Calculated properties

crystal	symmetry	functional	formation energy per atom [eV per atom]
Na2MgSn	P63/mmc, No. 194	r2SCAN+rVV10	-0.28